Calculated properties

r2SCAN+rVV10 run on Ba₂GeSe₄ (space group #40) finished: nearest-neighbour Ge–Se distance = 2.37 Å, nearest-neighbour Ba–Se distance = 3.12 Å
r²SCAN run on CrFe4Pt (space group F-43m) finished: closest Fe–Fe contact distance = 2.39 Å, nearest-neighbour Cr–Fe distance = 2.80 Å, nearest-neighbour Fe–Pt distance = 2.80 Å
r²SCAN run on Fe₆NiRh₅ (space group #71) finished: nearest-neighbour Fe–Ni distance = 2.53 Å, nearest-neighbour Fe–Rh distance = 2.55 Å
r²SCAN run on Pd₂SbTe (space group #187) finished: nearest-neighbour Pd–Sb distance = 2.77 Å, nearest-neighbour Pd–Te distance = 2.81 Å
r²SCAN run on orthorhombic perovskite CaOsO₃ finished: nearest-neighbour Os–O distance = 2.00 Å, nearest-neighbour Ca–O distance = 2.29 Å
r2SCAN+rVV10 run on Cs₂CuSbCl₆ (space group #225) finished: nearest-neighbour Cu–Cl distance = 2.49 Å, nearest-neighbour Sb–Cl distance = 2.67 Å, nearest-neighbour Cs–Cl distance = 3.65 Å
r²SCAN run on Ba₂CaPd (space group #52) finished: nearest-neighbour Ca–Pd distance = 2.89 Å, nearest-neighbour Ba–Pd distance = 3.11 Å
r2SCAN+U+rVV10 run on TlFeBr₄ (space group #141) finished: nearest-neighbour Fe–Br distance = 2.35 Å, nearest-neighbour Tl–Br distance = 3.30 Å
r2SCAN+U+rVV10 run on Tl₅V₃Cl₁₂ (space group #189) finished: nearest-neighbour V–Cl distance = 2.43 Å, nearest-neighbour Tl–Cl distance = 3.13 Å
r²SCAN run on NaLuPd2F8 (space group I422) finished: nearest-neighbour Pd–F distance = 1.99 Å, nearest-neighbour Lu–F distance = 2.25 Å, nearest-neighbour Na–F distance = 2.40 Å
r²SCAN run on Ac₂OS₂ (space group #14) finished: nearest-neighbour Ac–O distance = 2.46 Å, nearest-neighbour Ac–S distance = 3.02 Å
r²SCAN run on CaPd₃PtB (space group #191) finished: nearest-neighbour Pd–B distance = 2.14 Å, nearest-neighbour Pd–Pt distance = 2.78 Å, nearest-neighbour Ca–Pd distance = 3.09 Å, nearest-neighbour Ca–Pt distance = 3.14 Å
r2SCAN+rVV10 run on FrRb₂TaTe₄ (space group #121) finished: nearest-neighbour Ta–Te distance = 2.62 Å, nearest-neighbour Rb–Te distance = 3.57 Å, nearest-neighbour Fr–Te distance = 3.79 Å
r²SCAN run on Cu₁₃MoSi₃S₁₆ (space group #218) finished: nearest-neighbour Si–S distance = 2.15 Å, nearest-neighbour Mo–S distance = 2.26 Å, nearest-neighbour Cu–S distance = 2.27 Å
r²SCAN run on Sc₆ZrS₈ (space group #225) finished: nearest-neighbour Sc–S distance = 2.59 Å, nearest-neighbour Zr–S distance = 2.63 Å
r²SCAN run on Y₂Zn₃Ge (space group #25) finished: closest Zn–Zn contact distance = 2.41 Å, nearest-neighbour Zn–Ge distance = 2.46 Å, nearest-neighbour Y–Ge distance = 3.08 Å, nearest-neighbour Y–Zn distance = 3.08 Å
r2SCAN+rVV10 run on KTl2TbBr6 (space group R3) finished: nearest-neighbour Tb–Br distance = 2.79 Å, nearest-neighbour K–Br distance = 3.13 Å, nearest-neighbour Tl–Br distance = 3.26 Å
r²SCAN run on SrAu₁₀Bi (space group #47) finished: closest Au–Au contact distance = 2.78 Å, nearest-neighbour Au–Bi distance = 3.17 Å, nearest-neighbour Sr–Au distance = 3.30 Å
r2SCAN+rVV10 run on YSCl (space group #59) finished: nearest-neighbour Y–Cl distance = 2.66 Å, nearest-neighbour Y–S distance = 2.71 Å
r²SCAN run on La₃Pa₂UN₆ (space group #12) finished: nearest-neighbour Pa–N distance = 2.38 Å, nearest-neighbour U–N distance = 2.38 Å, nearest-neighbour La–N distance = 2.74 Å
r²SCAN run on TiIr₅Ga₄ (space group #123) finished: nearest-neighbour Ir–Ga distance = 2.62 Å, nearest-neighbour Ti–Ir distance = 2.64 Å
r²SCAN run on Y₃Zn₄Sn₂ (space group #12) finished: closest Zn–Zn contact distance = 2.49 Å, nearest-neighbour Zn–Sn distance = 2.68 Å, nearest-neighbour Y–Zn distance = 2.97 Å
r²SCAN run on Rb₂KWO₃F₃ (space group #42) finished: nearest-neighbour W–O distance = 1.76 Å, nearest-neighbour W–F distance = 1.98 Å, nearest-neighbour K–F distance = 2.51 Å, nearest-neighbour Rb–O distance = 3.00 Å
r2SCAN+rVV10 run on Rb₂KRhCl₆ (space group #164) finished: nearest-neighbour Rh–Cl distance = 2.36 Å, nearest-neighbour K–Cl distance = 3.04 Å, nearest-neighbour Rb–Cl distance = 3.28 Å